Calculations on CH₄P₂Te (space group P2₁2₁2, no. 18) (at 0.5 GPa) with HSE06+D3 yield a cell volume per atom of 17.3 Å³/atom.